Formula  Symmetry  Case  Theory  Remark  Formation energy [eV]
Ba5Rh2Au  #69  neutral Rh_i, 32-atom supercell, elemental reference states  SOGGA  doubtful: it includes the strain energy of another functional's geometry  0.6
RbScIn2Cl6  #146  neutral V_In (site 1 of 2), 30-atom supercell, elemental reference states  PET-OMat-S (machine-learned potential)  -  0.9
Mg5Y6Bi  Immm  neutral Y vacancy (next to 2 Bi, 6 Mg and 6 Y), 24-atom cell, from the pure elements  DFT (LDA)  doubtful: it includes the strain energy of another functional's geometry  1.6
Ga3Al3PAs5  #1  neutral Ga_Al (site 2 of 3), 24-atom supercell, elemental reference states  DFT-PBEsol  -  0.3
Hf7TaC6N2  Cm  neutral Hf vacancy (site 1 of 7), 48-atom cell, from the pure elements  DFT-PBEsol  -  6.3
Ac2SH4  #166  neutral V_H (11-fold site), 49-atom supercell, elemental reference states  PET-OMat-S+D3(BJ) (machine-learned potential)  -  0.9
Mg2Zn4SeTe5  #156  neutral Zn_Te (site 5 of 5), 36-atom supercell, elemental reference states  DFT-HSE06  doubtful: it includes the strain energy of another functional's geometry  4.2
GaAl2As3  #36  neutral V_Ga, 72-atom supercell, elemental reference states  DFT (LDA)  doubtful: it includes the strain energy of another functional's geometry  3.9
LiYB4H16  P-42m  neutral H vacancy (site 1 of 3), 44-atom cell, from the pure elements  PET-OMat-S (machine-learned potential)  doubtful: it includes the strain energy of another functional's geometry  1.9
CrZnSF5  #1  neutral V_F (site 8 of 10), 32-atom supercell, elemental reference states  DFT-PBEsol  doubtful: a label or description may not fit the structure that was computed  2.5
ZrRuSi  #9  neutral V_Zr (9-fold site), 36-atom supercell, elemental reference states  vdW-DF3-opt1  doubtful: it includes the strain energy of another functional's geometry  4.0
Ti2C  #164  neutral C_i, 27-atom cell, Ti-rich growth conditions  r2SCAN+rVV10  -  0.2
ordered Mg0.2Cd0.8S0.6Se0.4  #1  neutral Se_S (next to 1 Cd and 3 Mg), 30-atom supercell, elemental reference states  PET-OMat-S (machine-learned potential)  -  0.2
InAl5N4As2  R3  neutral As vacancy (next to 4 Al), 48-atom cell, from the pure elements  DFT-r2SCAN  -  3.3
Sr3Cr2O8  #166  neutral V_Cr, 26-atom supercell, elemental reference states  DFT-r2SCAN  doubtful: the cell, or its vacuum, may be too small for this result  12.1
MgLa9Sn2  #123  neutral V_La (site 4 of 4), 24-atom supercell, elemental reference states  DFT-PBEsol  -  1.4
Cr3B2  #127  neutral H_i, 30-atom cell, B-rich growth conditions  WC  doubtful: it includes the strain energy of another functional's geometry  0.5
Ba2CuO2F2  #139  neutral V_O, 35-atom supercell, elemental reference states  SevenNet-0 (machine-learned potential)  -  1.9
Ti5NbCN5  P3m1  neutral C-on-N antisite (site 5 of 5), 48-atom cell, from the pure elements  r2SCAN+D3(BJ)  doubtful: the cells may differ in a second way, such as a distortion that only some of them made, so their differences needn't come from the stated change  1.6
Pd5InGe  #123  neutral V_Ge, 28-atom supercell, elemental reference states  DFT-PBEsol  -  3.8
Nb5Mo7Pt2Al2  Pm  neutral Al vacancy (next to 7 Mo and 5 Nb), 32-atom cell, from the pure elements  PET-OMAD-S (machine-learned potential)  -  3.9
Zr2ZnN  #194  neutral V_Zn, 32-atom supercell, elemental reference states  DFT-PBEsol  -  2.1
TaNb2Rh3  #123  neutral O_i, 24-atom supercell, elemental reference states  SCAN+rVV10  doubtful: it includes the strain energy of another functional's geometry  -2.9
Si7C4Ge3  R3  neutral Si vacancy (next to 1 C), 42-atom cell, from the pure elements  DFT-HSE06  doubtful: it includes the strain energy of another functional's geometry  2.4